DFT results

Compound, Symmetry, System, Method, Result
rhombohedral Ta2V3Mo, "R-3m, rhombohedral", -, PET-OMAD-S (machine-learned potential), shear modulus (VRH average) 58.62 GPa; modulus of elasticity (Hill average) 159.8 GPa; maximum phonon frequency at Γ (simulation cell) 397.7 cm^-1; TaV2–TaMo2 mixing energy (Fd-3m endmembers as reference) -47.91 meV/atom; Poisson's ratio (Voigt–Reuss–Hill average) 0.363; polycrystalline longitudinal sound velocity 4.932 km/s
monoclinic CdSbO2Cl(010) surface, "P2_1/m, monoclinic", d_slab = 8.0 Å, HSE06, calculated E_gap 3.47 eV